Simulation summary

GaAs (F-43m), F migration by the interstitial mechanism, zinc-blende, charge -1 by r²SCAN -> energy barrier for three-dimensional migration 1.05 eV
AlN, Y migration by the vacancy mechanism, wurtzite, on Al's site, paired with a vacancy of Al, charge -3 by RPA+ on r2SCAN's orbitals (remark: this method missed its lab check) -> hopping barrier within the (0 0 1) plane 2.85 eV
germanium(IV) oxide (GeO2) (P4_2/mnm), migration of the tungsten interstitial, rutile, +6 charge state by r²SCAN (remark: r2SCAN's barrier changed by -0.87 eV from the smaller supercell to the larger, so it may not be converged in the cell's size; In r2SCAN a form with the displaced host atom further from the guest, or the host further rearranged, lies up to 0.9 eV below the lowest compact form) -> Em along [0 0 1] 1.86 eV, Em (3D, upper bound) 1.97 eV
aluminium arsenide (AlAs), migration of the indium interstitial, +3 charge state by r²SCAN -> energy barrier for three-dimensional migration 1.55 eV
Sc2O3, N migration by the vacancy mechanism, bixbyite, on O's site, paired with a vacancy of O, charge +1 by HSE (remark: this method missed its lab check) -> migration barrier in all three dimensions 1.49 eV
La2O3 (P-3m1), Br migration by the interstitial mechanism, hexagonal, charge +1 by HSE -> barrier to migration along the (0 0 1) plane 2.64 eV
BAs (F-43m), Au migration by the interstitial mechanism, zinc-blende, charge +1 by HSE -> energy barrier for three-dimensional migration 0.74 eV
antiperovskite Ca3BiN, migration of the calcium interstitial, ion charge: 2, path: the easiest by r2SCAN on a learned potential's paths -> Em 0.35 eV